Calculated properties

* w-AlN, phosphorus incorporated on the aluminum sublattice, net magnetization 1 μB (q = -3), 0 μB (q = -4): DFT-HSE06 (remark: one charge is never the lowest (negative U); an unsure charge correction; such values missed their lab check) emission width at 0 K (hole capture at charge -4) 0.53 eV
* zircon (ZrSiO4), silicon vacancy, total magnetization (μB): 0 for q = -2, 1 for q = -3, metastable minimum for q = -3: DFT-r2SCAN (remark: one charge is never the lowest (negative U); such values missed their lab check) emission width at 0 K (hole capture at charge -3) 0.53 eV
* monoclinic Ga2O3, sodium incorporated on the gallium sublattice, 6-coordinate Ga site, mean Ga–O bond length 2.00 Å, spin-only moments 1 μB (charge -1) and 0 μB (charge -2): DD-r2SCAN (remark: the host also self-traps holes; such values missed their lab check) emission width at 0 K (hole capture at charge -2) 0.52 eV
* α-Al2O3 in R-3c, Te on O's site, net spin 1 μB at charge +1 and 0 μB at charge 0: DFT-HSE06 (remark: such values missed their lab check) emission width at 0 K (electron capture at charge +1) 0.66 eV, emission width at 0 K (hole capture at charge 0) 0.62 eV
* 4H-SiC, germanium–magnesium defect pair (Ge_{Si}–Mg_{Si}), Si_h–Si_k site pair, M(q = +1) = 3 μ_B, M(q = 0) = 2 μ_B: HISS (remark: the pair isn't bound at some charges; such values missed their lab check) emission width at 0 K (electron capture at charge +1) 0.38 eV
* monoclinic HfO2 in P2_1/c, nitrogen–nitrogen defect pair (N_{O}–N_{O}), first O site 4-coordinate by Hf, mean 2.20 Å, second O site 4-coordinate by Hf, mean 2.20 Å, spin-only moments 0 μB (charge 0) and 1 μB (charge -1), charge 0 in a higher-lying local minimum: HISS (remark: one charge is never the lowest (negative U); a lower electronic state was found; the host also self-traps holes; such values missed their lab check) emission width at 0 K (hole capture at charge -1) 0.53 eV
* zinc-blende GaAs in F-43m, N on As's site next to a vacancy of As, net spin 0 μB at charge +1 and 1 μB at charge 0: DD-r2SCAN (remark: one charge is never the lowest (negative U); such values missed their lab check) emission width at 0 K (hole capture at charge 0) 0.16 eV
* beta-Si3N4, technetium incorporated on the silicon sublattice, net magnetization 1 μB (q = 0), 0 μB (q = -1): DFT-r2SCAN (remark: such values missed their lab check) emission width at 0 K (electron capture at charge 0) 0.50 eV, emission width at 0 K (hole capture at charge -1) 0.50 eV
* hexagonal GaN, magnesium–vacancy defect pair (Mg_{Ga}–V_{Ga}), total magnetization (μB): 0 for q = 0, 1 for q = -1, metastable minimum for q = -1: HISS (remark: such values missed their lab check) emission width at 0 K (electron capture at charge 0) 0.53 eV, emission width at 0 K (hole capture at charge -1) 0.54 eV
* diamond-cubic Ge in Fd-3m, carbon–nitrogen defect pair (C_{Ge}–N_{Ge}), net magnetization 1 μB (q = 0), 0 μB (q = -1): DFT-r2SCAN (remark: such values missed their lab check) emission width at 0 K (electron capture at charge 0) 0.09 eV
* diamond cubic Si, gallium–selenium defect pair (Ga_{Si}–Se_{Si}), net magnetization 0 μB (q = +1), 1 μB (q = 0): DD-r2SCAN (remark: such values missed their lab check) emission width at 0 K (electron capture at charge +1) 0.06 eV, emission width at 0 K (hole capture at charge 0) 0.07 eV
* rutile SnO2 in P4_2/mnm, bismuth incorporated on the tin sublattice, net magnetization 1 μB (q = 0), 0 μB (q = -1): DFT-r2SCAN (remark: such values missed their lab check) emission width at 0 K (hole capture at charge -1) 0.48 eV
* antiferrodistortive SrTiO3, technetium incorporated on the titanium sublattice, net magnetization 2 μB (q = +1), 3 μB (q = 0): DFT-HSE06 (remark: depends on the cell's size; may include a distortion of the host itself; such values missed their lab check) emission width at 0 K (electron capture at charge +1) 0.58 eV
* zircon-type HfSiO4, fluorine incorporated on the oxygen sublattice, net magnetization 1 μB (q = 0), 0 μB (q = -1): DFT-r2SCAN (remark: one charge is never the lowest (negative U); such values missed their lab check) emission width at 0 K (hole capture at charge -1) 0.71 eV
* low quartz (SiO2), boron–phosphorus defect pair (B_{Si}–P_{Si}), total magnetization (μB): 1 for q = -1, 0 for q = -2, metastable minimum for q = -2: DFT-HSE06 (remark: one charge is never the lowest (negative U); the pair isn't bound at some charges; such values missed their lab check) emission width at 0 K (hole capture at charge -2) 0.67 eV
* monoclinic ZrO2, zinc incorporated on the zirconium sublattice, net magnetization 1 μB (q = -1), 0 μB (q = -2): HISS (remark: one charge is never the lowest (negative U); such values missed their lab check) emission width at 0 K (electron capture at charge -1) 0.59 eV
* ordered Hf0.5Zr0.5O2 in Pc, fluorine–hydrogen defect pair (F_{O}–H_{i}), O site, 1 Hf + 2 Zr neighbours at a mean 2.11 Å, net moment 0 μB at charge +2 and 1 μB at charge +1: DFT-r2SCAN (remark: one charge is never the lowest (negative U); the pair isn't bound at some charges; the host also self-traps holes; such values missed their lab check) emission width at 0 K (hole capture at charge +1) 0.55 eV
* cubic Y2O3 in Ia-3, Sn on Y's site, on the Y site with 6 O neighbours at a mean 2.28 Å, net spin 0 μB at charge +1 and 1 μB at charge 0: DFT-HSE06 (remark: one charge is never the lowest (negative U); the host also self-traps holes; such values missed their lab check) emission width at 0 K (hole capture at charge 0) 0.69 eV
* hexagonal La2O3 in P-3m1, Ti on La's site, net spin 1 μB at charge 0 and 0 μB at charge -1, in a metastable form at charge 0: DFT-r2SCAN (remark: the spin is unsure; one vibration describes it poorly; the host also self-traps holes; such values missed their lab check) emission width at 0 K (hole capture at charge -1) 0.37 eV
* bixbyite In2O3 in Ia-3, rhodium incorporated on the indium sublattice, 6-coordinate In site, mean In–O bond length 2.18 Å, spin-only moments 1 μB (charge +1) and 0 μB (charge 0): DD-r2SCAN (remark: the host also self-traps holes; such values missed their lab check) emission width at 0 K (hole capture at charge 0) 0.44 eV
* B1 MgO, vanadium incorporated on the magnesium sublattice, net magnetization 0 μB (q = +3), 1 μB (q = +2): DFT-r2SCAN (remark: such values missed their lab check) emission width at 0 K (electron capture at charge +3) 0.65 eV
* zinc-blende InP in F-43m, chromium incorporated on the indium sublattice, net magnetization 2 μB (q = +1), 3 μB (q = 0): DFT-r2SCAN (remark: may be a broken-symmetry spin state; such values missed their lab check) emission width at 0 K (electron capture at charge +1) 0.15 eV